First-principles data

WMoTe2Se2, sheet by GGA-PBEsol -> electron work function 4.62 eV